Simulation summary

crystal  system  method  remark  bond dissociation energy (BDE) at 0 K [eV]
vapor-phase elimination of atomic H from AsH(CF3) to give As(CF3)  -  CCSD(T)//ωB97X-D3(BJ)  not checked against measurements  2.91
loss of SiCl3 from Zr(SiCl3)Cl3 to give ZrCl3 in the gas phase  -  r2SCAN-D4//ωB97X-D3(BJ)  not checked against measurements  2.31
the gas-phase dissociation Hf(iPr)(OMe)3 → Hf(iPr)(OMe)2 + OCH3  -  ωB97M-V//ωB97X-D3(BJ)  not checked against measurements  5.40
vapor-phase elimination of atomic I from SiBrI3 to give SiBrI2  -  PBE0-D3(BJ)//ωB97X-D3(BJ)  not checked against measurements  2.82
gas-phase dissociation AlH(nBu) → AlH + nBu  -  r2SCAN-D4//ωB97X-D3(BJ)  not checked against measurements  1.91
the gas-phase dissociation SeH(OiPr) → SeH + OiPr  -  ωB97M-V//ωB97X-D3(BJ)  not checked against measurements  2.15
gas-phase dissociation Zr(NEt2)2 → Zr(NEt2) + NEt2  -  r2SCAN-D4//ωB97X-D3(BJ)  not checked against measurements; a ground state's spin is unsure  3.84
gas-phase dissociation BMe2(NH2) → BMe(NH2) + CH3  -  ωB97M-V//ωB97X-D3(BJ)  not checked against measurements  4.51
the gas-phase dissociation Ta(NtBu)F3 → TaF3 + NtBu  -  ωB97M-V//ωB97X-D3(BJ)  not checked against measurements  5.71
vapor-phase elimination of atomic I from RhI3 to give RhI2  -  CCSD(T)//ωB97X-D3(BJ)  not checked against measurements; some of this molecule's thresholds have a large triples correction; includes a large, rough spin-orbit shift; a ground state's spin is unsure  1.74
vapor-phase elimination of atomic S from NbS2 to give NbS  -  ωB97M-V//ωB97X-D3(BJ)  not checked against measurements  4.88
gas-phase dissociation TaEt → Ta + C2H5  -  B2GP-PLYP-D3(BJ)//ωB97X-D3(BJ)  not checked against measurements; an atom's spin-orbit lowering may be too small  2.32
loss of CO from MnH(CO)4 to give MnH(CO)3 in the gas phase  -  ωB97M-V//ωB97X-D3(BJ)  not checked against measurements; the double hybrid and the other functionals disagree; a ground state's spin is unsure  1.33
the gas-phase dissociation Se(OMe)2 → Se(OMe) + OCH3  -  B2GP-PLYP-D3(BJ)//ωB97X-D3(BJ)  not checked against measurements  2.40
gas-phase dissociation BMe3(NMe3) → BMe2(NMe3) + CH3  -  PBE0-D3(BJ)//ωB97X-D3(BJ)  not checked against measurements  3.86
gas-phase dissociation SiCl3(OPh) → SiCl2(OPh) + Cl  -  B2GP-PLYP-D3(BJ)//ωB97X-D3(BJ)  not checked against measurements  4.75
vapor-phase elimination of atomic Br from BBrI2 to give BI2  -  r2SCAN-D4//ωB97X-D3(BJ)  not checked against measurements  4.04
gas-phase dissociation NHiPr → NiPr + H  parent molecule: isopropylaminyl radical  r2SCAN-D4//ωB97X-D3(BJ)  not checked against measurements  3.57
gas-phase dissociation InMe2(SiCl3) → InMe(SiCl3) + CH3  -  ωB97M-V//ωB97X-D3(BJ)  not checked against measurements  2.71
gas-phase dissociation HfCl(OMe)3 → Hf(OMe)3 + Cl  -  B2GP-PLYP-D3(BJ)//ωB97X-D3(BJ)  not checked against measurements  5.44
vapor-phase elimination of atomic H from InH(NH3) to give In(NH3)  -  r2SCAN-D4//ωB97X-D3(BJ)  not checked against measurements  2.51
vapor-phase elimination of atomic Br from IrOBr4 to give IrOBr3  -  CCSD(T)//ωB97X-D3(BJ)  not checked against measurements; some of this molecule's thresholds have a large triples correction  0.81
the gas-phase dissociation Rh(thd)(CO) → Rh(CO) + thd  thd: 2,2,6,6-tetramethyl-3,5-heptanedionato  ωB97M-V//ωB97X-D3(BJ)  not checked against measurements  3.42
bond breaking in a free YF molecule to give neutral Y and F atoms  -  ωB97M-V//ωB97X-D3(BJ)  not checked against measurements; an atom's spin-orbit lowering may be too small  6.86
CF2BrCF2Br → CF2Br + CF2Br (gas phase)  parent molecule: 1,2-dibromotetrafluoroethane  r2SCAN-D4//ωB97X-D3(BJ)  not checked against measurements  3.37
gas-phase dissociation SnHMe3 → SnMe3 + H  -  ωB97M-V//ωB97X-D3(BJ)  not checked against measurements  3.25
loss of CO from Fe(C4H6)(CO)2 to give Fe(C4H6)(CO) in the gas phase  ligand: butadiene  r2SCAN-D4//ωB97X-D3(BJ)  not checked against measurements; a ground state's spin is unsure  1.55
the gas-phase dissociation ReOF → ReO + F  -  PBE0-D3(BJ)//ωB97X-D3(BJ)  not checked against measurements; a ground state's spin is unsure; lacks the spin-orbit correction  5.87
gas-phase dissociation Te(NMe2) → Te + NMe2  -  CCSD(T)//ωB97X-D3(BJ)  not checked against measurements  1.85
gas-phase dissociation PH(tBu) → PH + tBu  -  CCSD(T)//ωB97X-D3(BJ)  not checked against measurements  2.60
the gas-phase dissociation InF(NH2) → InF + NH2  -  r2SCAN-D4//ωB97X-D3(BJ)  not checked against measurements  0.88
gas-phase dissociation MgCp(SMe) → Mg(SMe) + Cp  -  B2GP-PLYP-D3(BJ)//ωB97X-D3(BJ)  not checked against measurements  3.56